Sr₂IrPt₃Si₄ [P-4m2] | DFT-r2SCAN | E_f: -1.0 eV per atom
YMg₅Au₆ [P2/m] | DFT-r2SCAN | E_f: -0.7 eV per atom
Mg2NiIr5B2 [P4/mbm] | DFT-r2SCAN | E_f: -0.4 eV per atom
YScZn [P6₃/mmc] | DFT-r2SCAN | E_f: -0.2 eV per atom